Computed values

amorphous In-Ga oxide (In:Ga = 2:1), In atom (bonded to 5 O; 2.54 Å from the defect) at interstitial H (charge +1; as a hydroxyl; nearest metals In at 2.5 Å, In at 2.7 Å, Ga at 2.7 Å, In at 2.7 Å and In at 2.9 Å)
functional: r2SCAN
remark: such values missed their lab check, which had only other elements; a learned potential made the glass
quadrupole coupling C_Q of ¹¹⁵In: 262 MHz
field-gradient asymmetry η: 0.67

a-InGaO (In:Ga = 3:1), In atom (bonded to 6 O; 3.31 Å from the defect) at interstitial H (charge -1; as a hydroxyl; nearest metals In at 2.5 Å, In at 2.5 Å, In at 2.8 Å, In at 3.0 Å and In at 3.3 Å)
functional: HSE06 on r2SCAN geometries
remark: such values missed their lab check, which had only other elements; a learned potential made the glass; it may ionize in a larger cell; metals trap two of the electrons, and in HSE06 such forms are almost never as stable as charge +1; includes a lasting rearrangement of the glass
quadrupole coupling C_Q of ¹¹⁵In: 168 MHz

a-InZnO (In:Zn = 2:1), In atom (bonded to 4 O; 3.67 Å from the defect) at an O vacancy with one H 2.5 Å away (charge -1; as H on metal; the missing O was bonded to 4 In; the metals nearest to the vacant site are In at 1.6 Å, In at 1.9 Å, In at 2.4 Å, In at 2.6 Å and Zn at 3.6 Å)
functional: r2SCAN
remark: such values missed their lab check, which had only other elements; a learned potential made the glass; it may ionize in a larger cell; metals trap two of the electrons, and in HSE06 such forms are almost never as stable as charge +1
quadrupole coupling C_Q of ¹¹⁵In: 353 MHz
field-gradient asymmetry η: 0.21

a-InZnO (In:Zn = 5:1), In atom (neighbours O at 2.05, 2.08, 2.10, 2.12 and 2.17 Å; nearest metal Zn at 3.13 Å; 2.7 Å from the defect) at an O vacancy (charge +2; the missing O was bonded to 4 In; nearest metals In at 2.3 Å, In at 2.7 Å, In at 2.7 Å, In at 2.8 Å and In at 3.4 Å)
functional: HSE06 on r2SCAN geometries
remark: such values missed their lab check, which had only other elements; a learned potential made the glass
quadrupole coupling C_Q of ¹¹⁵In: 273 MHz
field-gradient asymmetry η: 0.54

amorphous In-Ga-Zn oxide (In:Ga:Zn = 3:2:1), In atom (bonded to 6 O at 2.06 to 2.41 Å), defect-free, quenched sample 8
functional: HSE06 on r2SCAN geometries
remark: such values missed their lab check, which had only other elements; a learned potential made the glass
quadrupole coupling C_Q of ¹¹⁵In: -264 MHz

a-In–Ga–Zn–O with cation ratio In:Ga:Zn = 4:1:1, In atom (with a share of the trapped electrons; neighbours O at 2.10, 2.13 and 2.14 Å; nearest metal In at 2.74 Å; 3.69 Å from the defect) at interstitial H (charge -1; as a hydroxyl; nearest metals Zn at 2.5 Å, In at 2.5 Å, In at 2.7 Å, In at 2.8 Å and In at 3.0 Å)
functional: LAK on r2SCAN geometries
remark: such values missed their lab check, which had only other elements; a learned potential made the glass; metals trap two of the electrons, and in HSE06 such forms are almost never as stable as charge +1; includes a lasting rearrangement of the glass
quadrupole coupling C_Q of ¹¹⁵In: -316 MHz
field-gradient asymmetry η: 0.70

amorphous In-Ga-Zn oxide (In:Ga:Zn = 3:1:1), In atom (bonded to 4 O at 2.06 to 2.11 Å), defect-free, quenched sample 8
functional: r2SCAN
remark: such values missed their lab check, which had only other elements; a learned potential made the glass
quadrupole coupling C_Q of ¹¹⁵In: -109 MHz
field-gradient asymmetry η: 0.75

amorphous In-Ga-Zn oxide (In:Ga:Zn = 2:1:1), In atom (bonded to 5 O; 3.23 Å from the defect) at an O vacancy with one H 2.3 Å away (charge -1; as H on metal; the missing O was bonded to 1 In and 2 Ga; the metals nearest to the vacant site are Ga at 1.7 Å, In at 1.7 Å, Ga at 2.2 Å, Zn at 3.2 Å and In at 3.2 Å)
functional: r2SCAN
remark: such values missed their lab check, which had only other elements; a learned potential made the glass; it may ionize in a larger cell; metals trap two of the electrons, and in HSE06 such forms are almost never as stable as charge +1
quadrupole coupling C_Q of ¹¹⁵In: 192 MHz
field-gradient asymmetry η: 0.71